Within r2SCAN+SOC, orthorhombic Sc₃FeRu₂Si₃ in No. 38 (remark: doubtful: it includes the strain energy of another functional's geometry) is found to have an alloy formation enthalpy from the P6̄2m parent compounds ScRuSi and ScFeSi of -2.534 meV per atom.